DFT results

We ran DFT-r2SCAN on Ag in an interstitial position in monoclinic LaLu₃Cr₆O₂₄ (No. 5) (remark: may include the filling of a band) and found that its binding energy of one added Ag atom is 0.08 eV.
We ran DFT-r2SCAN on trigonal B₆AsP₅ (No. 156) and found that its shear modulus is 167 GPa and its Young's modulus is 375 GPa.
We ran DFT-r2SCAN on tetragonal CsIr₂Ge₂ (No. 139) and found that its bulk modulus is 43 GPa.
We ran r2SCAN+rVV10 on MoZn4In8Sn3Sb16 (P-4m2) and found that its shear modulus is 23 GPa and its Young's modulus is 60 GPa.
When the (1-10) surface of La31YCTe23 (P1) is calculated with r2SCAN+rVV10, the surface energy is 0.9 J/m².
When a tetragonal TiAl₂Ge(114) slab (No. 139) is calculated with RPBE, the adsorption energy of OH by RPBE is -0.96 eV, the adsorption energy of Cl by RPBE is -1.06 eV and the adsorption energy of Cl less that of OH by RPBE is -0.10 eV.
When an orthorhombic Co₃AlSi₅(051) slab (No. 44) (ISPIN = 1) is calculated with DFT-r2SCAN, the surface energy is 1.8 J/m².
We ran the study of a defect (r2SCAN, against HSE06's band edges, with one trapped carrier's self-interaction removed) on a K atom occupying a Ba lattice site in monoclinic Ba₃PtZrSe₂S₄ (No. 9) and found that its defect's formation energy in mid-gap, under the growth that favours it is 0.21 eV.
When a triclinic Li₁₆Zn₈Al₁₆Se₃₉(101) slab (No. 1) is calculated with r2SCAN+rVV10, the surface energy is 0.7 J/m².
When orthorhombic Hf₄Nb₄TlSi₈Sb₄Te₄ (No. 65) is calculated with DFT-r2SCAN, the net moment is 0.0 μB per atom.
We ran HSE06 with spin-orbit coupling on tetragonal Na₂MgSbBr (No. 129) and found that its excess of the least direct gap over the band gap by HSE06 with spin-orbit coupling is 0.00 eV and its narrowing of HSE06's band gap by spin-orbit coupling is 0.16 eV.
When monoclinic Sc₄Hf₄SnC₆ (No. 10) is calculated with DFT-r2SCAN, the calculated band gap is 0.0 eV.
We ran DFT-r2SCAN on a rhombohedral Nb₆Tc₇Al(077̄2) slab (No. 148) and found that its surface energy is 3.0 J/m².
In experiments on ZnMoO4 (P-1), the density is 4.34 g/cm³. We ran r2SCAN+rVV10 on β-ZnMoO₄ and found that its density is 5.79 g/cm³, its energy above competing phases is -60 meV/atom and its cohesive energy is 5.21 eV/atom.
When tetragonal AgCuIn₂Se₄ (No. 82) is calculated with DFT-r2SCAN, the density is 5.67 g/cm³, the energy above competing phases is 5 meV/atom and the cohesive energy is 3.25 eV/atom.
When hexagonal Ga₃Ti₈N₆ (No. 187) is calculated with DFT-r2SCAN, the energy of formation is -1.6 eV per atom.